DFT results

- Ge4Se3S (P-1), Ag on Ge's site, an ordered alloy, on the 2i site with 1 S + 2 Se neighbours at a mean 2.53 Å: HSE06 (remark: this charge state isn't settled) distance from the Ag atom to its nearest neighbour, S (charge -1) 2.50 Å, displacement of the Ag atom from the lattice site (charge -1) 0.35 Å